HfPtSb (space group Pnma) by HSE06 -> calculated band gap with spin-orbit coupling 0.00 eV
Ag3SnSe2S2 (space group C2) by r2SCAN+rVV10 -> calculated band gap with spin-orbit coupling 0.00 eV